Within r2SCAN meta-GGA, B2BaO6Si (P1) is found to have a ρ of 4.29 g/cm^3, an energy above the lowest-energy combination of other phases of 60 meV/atom and a cohesive energy of 6.53 eV/atom.